Crystal & Case & Theory & Shortest Ca–P separation, defect charge +1 [Å] & Ca displacement from the ideal lattice site, charge state +1 [Å] & Shortest Ca–P separation, defect charge 0 [Å] & Ca displacement from the ideal lattice site, charge state 0 [Å] & Shortest Ca–P separation, defect charge -1 [Å] & Ca displacement from the ideal lattice site, charge state -1 [Å] \\
\hline
c-boron monophosphide & substitutional calcium impurity at the boron site (Ca_B) & DD-RSH-CAM & 2.38 & 0.88 & 2.41 & 0.86 & 2.45 & 0.85 \\